formula; system; method; remark; shortest interfacial N-Ta bond, adsorbate N to substrate Ta [Å]
SiMe3(NHSiMe3) adsorbed on bare cubic TaN(100), distorted; molecularly adsorbed at 0.65 per nm²; rev-vdW-DF2; "the thin slab distorts; the surface is metastable, as it has a lower form; at best metastable, as a reacted form is lower in r2SCAN+rVV10"; 2.50